Calculated properties

double perovskite SmBa2SbO6 / r2SCAN / average Ba Bader charge: 1.59 e / average Sm Bader charge: 2.17 e / average Sb Bader charge: 3.05 e / average O Bader charge: -1.40 e
GdCeAs (space group I4/mmm, No. 139) / r2SCAN / average Ce Bader charge: 0.45 e / average Gd Bader charge: 1.37 e / average As Bader charge: -1.82 e
C11H12O5N2 (space group P1) / r²SCAN+rVV10 / average C Bader charge: 0.38 e / average H Bader charge: 0.12 e / average O Bader charge: -0.93 e / average N Bader charge: -0.48 e
Zn2CuPd6 (space group Fmmm, No. 69) / r2SCAN / average Pd Bader charge: -0.22 e / average Cu Bader charge: 0.24 e / average Zn Bader charge: 0.54 e
AgPd2Co (space group R-3m, No. 166) / r2SCAN / average Co Bader charge: 0.42 e / average Pd Bader charge: -0.25 e / average Ag Bader charge: 0.07 e
NbIrSn (space group F-43m) / r2SCAN / average Nb Bader charge: 1.41 e / average Ir Bader charge: -1.78 e / average Sn Bader charge: 0.38 e
Lu2SrS4 (space group Pnma, No. 62) / r2SCAN / average Sr Bader charge: 1.56 e / average Lu Bader charge: 2.00 e / average S Bader charge: -1.39 e
Tl2RbCsBr4 (space group P2/m, No. 10) / r²SCAN+rVV10 / average Cs Bader charge: 0.82 e / average Rb Bader charge: 0.84 e / average Tl Bader charge: 0.68 e / average Br Bader charge: -0.75 e
CrCaOTe2 (space group C2/m, No. 12) / r2SCAN / average Ca Bader charge: 1.53 e / average Cr Bader charge: 1.18 e / average O Bader charge: -1.38 e / average Te Bader charge: -0.66 e
C17H18N4S (space group P-1, No. 2) / r²SCAN+rVV10 / average C Bader charge: 0.09 e / average H Bader charge: 0.10 e / average N Bader charge: -0.82 e / average S Bader charge: -0.02 e
B33 nickel titanium / r2SCAN / average Ti Bader charge: 1.35 e / average Ni Bader charge: -1.35 e
Cs3Co2Cl8 (space group R-3m) / r²SCAN+U+rVV10 / average Cs Bader charge: 0.88 e / average Co Bader charge: 1.31 e / average Cl Bader charge: -0.66 e
Y8NSe4S3 (space group R-3m, No. 166) / r2SCAN / average Y Bader charge: 1.71 e / average N Bader charge: -2.18 e / average Se Bader charge: -1.53 e / average S Bader charge: -1.78 e
LaCo4Cu (space group P-6m2) / r2SCAN / average La Bader charge: 1.41 e / average Co Bader charge: -0.27 e / average Cu Bader charge: -0.34 e
yttrium metaphosphate (YP3O9) (space group Cc, No. 9) / r2SCAN / average Y Bader charge: 2.41 e / average P Bader charge: 3.90 e / average O Bader charge: -1.57 e
Y2Fe3Ge5 (space group Ibam) / r2SCAN / average Y Bader charge: 1.67 e / average Fe Bader charge: -0.10 e / average Ge Bader charge: -0.61 e